Calculated properties

crystal  space group  system  theory  remark  net spin magnetization integrated over the cell [Bohr magnetons]  largest atomic spin magnetic moment [Bohr magnetons]
KIO2F2  No. 29  Zr replacing I, substitution level 1/4  LDA  doubtful  0.334  0.103